First-principles data

LaO3Y [P2_1/m] by DFT-PBE → formation energy -3.48 eV/atom
Li4N4NbSc [P2/m] by PET-OMat-S (machine-learned potential) → formation energy -1.03 eV/atom
Ti4Ge2Ni3Si3 [C2] by DFT-PBEsol → formation energy -0.44 eV/atom
CMo2NTi2 [Imm2] by DFT-PBEsol → formation energy -0.69 eV/atom
S4ScSi4V2Y [I4mm] by DFT (r2SCAN) (remark: doubtful: it includes the strain energy of another functional's geometry) → formation energy -0.90 eV/atom
Ge4Si7Sn3 [Cm] by WC (remark: doubtful: it includes the strain energy of another functional's geometry) → formation energy 0.08 eV/atom
AsBi4BrSeTe3 [Cm] by PBEsol+D3(BJ) → formation energy -0.27 eV/atom
ordered GaP0.5As0.5 [Pmn2_1] by PET-OMAD-S (machine-learned potential) → formation energy -0.35 eV/atom